Calculated properties

compound; symmetry; case; method; remark; result
Ga4Y3Zn2; #12; tantalum on the yttrium site (Ta_Y) (site 2 of 2), 1 in 9; DFT (PBEsol); -; electronic density of states near the Fermi level (within about 0.4 eV) 0.467 states/eV per atom
Al6CoLa; #123; germanium on the aluminum site (Ge_Al) (5-fold site), 1 in 24; r2SCAN meta-GGA; -; electronic density of states near the Fermi level (within about 0.4 eV) 0.358 states/eV per atom
Fe13Ir3; #123; neutral iron monovacancy (V_Fe) (site 2 of 4), 32-atom cell; r2SCAN meta-GGA; -; "electronic density of states near the Fermi level (within about 0.4 eV) 0.542 states/eV per atom; spin polarisation in the vicinity of the Fermi level -35.71 %; net spin magnetisation per cell 75.94 μB; maximum local spin moment 3.119 μB"
Au6MgNi; #123; aluminum on the magnesium site (Al_Mg), 1 in 4; r2SCAN+SOC; -; electronic density of states near the Fermi level (within about 0.4 eV) 0.460 states/eV per atom
Rh4SbSn3Sr2; #115; neutral rhodium monovacancy (V_Rh) (site 1 of 3), 30-atom cell; DFT (PBEsol); -; electronic density of states near the Fermi level (within about 0.4 eV) 0.546 states/eV per atom
Hf2IrAl8; P4/mmm; -; r2SCAN meta-GGA; -; electronic density of states near the Fermi level (within about 0.4 eV) 0.341 states/eV per atom
HfIrNb2O8; #65; neutral interstitial oxygen (O_i), 24-atom cell; BLYP; -; electronic density of states near the Fermi level (within about 0.4 eV) 0.092 states/eV per atom
Hf3ZrTiSe10; Cm; -; DFT-LDA; -; electronic density of states near the Fermi level (within about 0.4 eV) 0.207 states/eV per atom
Co8IrRh5; #5; -; HSE06 hybrid DFT; -; "electronic density of states near the Fermi level (within about 0.4 eV) 0.449 states/eV per atom; spin polarisation in the vicinity of the Fermi level -38.48 %; maximum local spin moment 2.293 μB"
AuIn3Zr4; #123; neutral gold-on-indium antisite (Au_In) (site 1 of 2), 32-atom cell; HISS; -; electronic density of states near the Fermi level (within about 0.4 eV) 0.531 states/eV per atom
Al8Co7Ti; #227; far pair; r2SCAN+rVV10; doubtful; "electronic density of states near the Fermi level (within about 0.4 eV) 0.447 states/eV per atom; spin polarisation in the vicinity of the Fermi level 45.07 %; net spin magnetisation per cell 6.07 μB; maximum local spin moment 0.864 μB"
Pt2Te; #194; iodine on the tellurium site (I_Te), 1 in 8; r2SCAN+SOC; -; electronic density of states near the Fermi level (within about 0.4 eV) 0.473 states/eV per atom
HfSeTe7Zr3; #6; bismuth on the tellurium site (Bi_Te) (site 5 of 7), 1 in 14; rVV10; -; electronic density of states near the Fermi level (within about 0.4 eV) 0.364 states/eV per atom
PdSbSr; #194; neutral interstitial boron atom (B_i), 24-atom cell; SCAN+rVV10; doubtful; electronic density of states near the Fermi level (within about 0.4 eV) 0.313 states/eV per atom
SrMg4In8; C2/m; neutral In-on-Mg antisite, 26-atom cell; r2SCAN+rVV10; -; electronic density of states near the Fermi level (within about 0.4 eV) 0.398 states/eV per atom
MoNbO8Ti2; #21; -; r2SCAN meta-GGA; -; "electronic density of states near the Fermi level (within about 0.4 eV) 0.230 states/eV per atom; spin polarisation in the vicinity of the Fermi level 78.36 %; maximum local spin moment 2.187 μB"
Al6Ni3PtRu2; #123; germanium on the aluminum site (Ge_Al) (site 1 of 3), 8.33% Ge; r2SCAN meta-GGA; -; electronic density of states near the Fermi level (within about 0.4 eV) 0.395 states/eV per atom
C3Ge8Si5; #8; phosphorus on the silicon site (P_Si) (site 1 of 5), 1 in 15; HSE06 hybrid DFT; -; electronic density of states near the Fermi level (within about 0.4 eV) 0.113 states/eV per atom
AgAu5; #123; neutral gold monovacancy (V_Au) (site 2 of 3), 24-atom cell; HSE06 hybrid DFT; -; electronic density of states near the Fermi level (within about 0.4 eV) 0.253 states/eV per atom
V2MoAu; P4/mmm; neutral V vacancy, 32-atom cell; mBEEF; -; electronic density of states near the Fermi level (within about 0.4 eV) 1.055 states/eV per atom
Au5Ga2Ge2; #12; -; HISS; -; electronic density of states near the Fermi level (within about 0.4 eV) 0.291 states/eV per atom
SrGe3; I4/mmm; Si substituting for Ge (site 2 of 2), 1 in 24; DFT (PBEsol); -; electronic density of states near the Fermi level (within about 0.4 eV) 0.404 states/eV per atom
CrN4V2W; #187; sulfur on the nitrogen site (S_N) (next to 3 V and 3 W), 1 in 16; r2SCAN+rVV10; -; electronic density of states near the Fermi level (within about 0.4 eV) 0.525 states/eV per atom
Co3MoSi4; #146; -; r2SCAN meta-GGA; -; electronic density of states near the Fermi level (within about 0.4 eV) 0.692 states/eV per atom
AgInSn; #216; -; DFT-LDA; doubtful; electronic density of states near the Fermi level (within about 0.4 eV) 0.360 states/eV per atom
Co2InIr2Ti2Zn; #115; magnesium on the zinc site (Mg_Zn), 1 in 4; r2SCAN meta-GGA; -; "electronic density of states near the Fermi level (within about 0.4 eV) 0.399 states/eV per atom; spin polarisation in the vicinity of the Fermi level 32.18 %; net spin magnetisation per cell 4.912 μB; maximum local spin moment 1.263 μB"
Ag6Sn5; C2/c; -; vdW-DF-cx; -; electronic density of states near the Fermi level (within about 0.4 eV) 0.371 states/eV per atom
La3Pd2CuIn3; P31m; neutral Cu-on-In antisite, 27-atom cell; AM05; -; electronic density of states near the Fermi level (within about 0.4 eV) 0.627 states/eV per atom
Cu4HfZn; #216; neutral hafnium-on-copper antisite (Hf_Cu), 24-atom cell; HSE06 hybrid DFT; -; electronic density of states near the Fermi level (within about 0.4 eV) 0.358 states/eV per atom
Ga2IrLaPt; #67; germanium on the gallium site (Ge_Ga) (5-fold site), 1 in 12; HSE06 hybrid DFT; -; electronic density of states near the Fermi level (within about 0.4 eV) 0.423 states/eV per atom
Hf4N2Zn; #11; neutral zinc monovacancy (V_Zn), 28-atom cell; r2SCAN meta-GGA; -; electronic density of states near the Fermi level (within about 0.4 eV) 0.309 states/eV per atom
NSc2SnTi; #123; -; r2SCAN meta-GGA; -; electronic density of states near the Fermi level (within about 0.4 eV) 0.787 states/eV per atom